DFT results

According to HSE06 ΔSCF on r2SCAN+rVV10 geometries, a Sb atom (in HIOSb; bonded to O and I, and to O of the surface) of the adsorbed product of the step O-SbI2* + H2O → O-SbI(OH)* + HI (earlier: SbI3 binds at O-H and loses I as HI) on α-cristobalite SiO2(101) with 4.9 Q³ silanols/nm² (coverage 0.61 per nm²) (remark: its lab check passed, but had no case like this; its calibration, in a metal, may not carry over; the product may have lower forms; less sure, as electrons probably drifted into a level that the hole pulls down) has a BE(Sb 3d5/2) relative to E_vac of the surface prior to adsorption (single-line experimental calibration) of 536.95 eV.